Computed values

We ran hybrid DFT (HSE06) on Be8 P16 Si4 Sn3 W1 (space group I-4) and found that its calculated E_g is 1.01 eV.